Formula  Symmetry  System  Theory  Remark  Result  measured
monoclinic Pd8CdAu7Bi2  Cm  -  MACE-MPA-0 (machine-learned potential)  -  transverse speed of sound in a polycrystal 1.302 km/s; elastic Debye temperature 168.0 K  -
tetragonal NbIr8  I4/mmm  (1 1 0)-oriented surface, 5.8 Å film  r2SCAN  -  density of states within about 0.2 eV of the Fermi level 1.147 states/eV per atom  -
trigonal ZrMoSeTe3  P3m1  neutral vacant molybdenum site, 24-atom cell  optB86b-vdW  -  density of states within about 0.4 eV of the Fermi level 0.666 states/eV per atom  -
tetragonal CuAlTe2  I-42d  germanium-for-copper substitution, 1 in 8  PBEsol+D3(BJ)  -  calculated widest gap near the Fermi level 0.683 eV; calculated gap between filled and empty levels 0.000 eV  undoped CuAlTe2 (I-42d): band gap 2.06 eV (approximate)
rhombohedral CdSn3Se4  R-3m  neutral cadmium-on-tin antisite (site 2 of 2), 32-atom cell, from the pure elements  LDA  doubtful: it includes the strain energy of another functional's geometry  formation energy 0.3 eV  -
tetragonal MoPd2  I4/mmm  neutral vacant molybdenum site, 27-atom cell, Pd-rich  PBEsol  -  formation energy 1.7 eV  -
trigonal In2Ga2P3Sb  P3m1  germanium-for-phosphorus substitution (site 1 of 3), 1 in 12  LDA  doubtful: it includes the strain energy of another functional's geometry  substitution energy 0.9 eV  -
monoclinic ZrTi2TaN4  P2/m  -  BEEF-vdW  -  density of states within about 0.4 eV of the Fermi level 0.424 states/eV per atom  -
BaPd2Ga  Pmmn  neutral Ba interstitial, 32-atom cell  r²SCAN+SOC  -  density of states within about 0.4 eV of the Fermi level 0.367 states/eV per atom  -
triclinic SrAg9Zn3  P-1  neutral vacant silver site (14-fold site), 26-atom cell  HSE06  -  density of states within about 0.4 eV of the Fermi level 0.290 states/eV per atom  -
trigonal Ca2Ni3CuSi2  P3m1  -  PET-OMat-S (machine-learned potential)  -  formation energy -0.5 eV per atom  -
Sn4SiGe3  Pmm2  neutral Ge vacancy (next to 2 Ge and 2 Sn), 32-atom cell, from the pure elements  TM  doubtful: it includes the strain energy of another functional's geometry  formation energy 0.8 eV  -
monoclinic Sr3In8Sn3  C2/m  neutral vacant tin site (10-fold site), 28-atom cell, from the pure elements  SOGGA  doubtful: it includes the strain energy of another functional's geometry  formation energy 0.4 eV  -
tetragonal Sc2NbSi2  P4/mbm  zirconium-for-scandium substitution, 1 in 12  HSE06  -  density of states within about 0.4 eV of the Fermi level 0.543 states/eV per atom  -
cubic Laves phase TaCr2  -  -  LAK  -  density of states within about 0.4 eV of the Fermi level 0.871 states/eV per atom  -
tetragonal CaRhNiSi2  I-4m2  (1 0 0)-oriented surface, 5.9 Å film  LDA  doubtful: it includes the strain energy of another functional's geometry  surface energy 1.7 J/m²  -